Simulation summary

r²SCAN predicts that CsRb2CaF5 (space group Immm) has a splitting of the top two valence bands of 0.00 eV.